DFT results

r2SCAN gives LaPdPt (space group Imma) an average QTAIM charge of La of 1.46 e, an average QTAIM charge of Pd of -0.53 e and an average QTAIM charge of Pt of -0.94 e.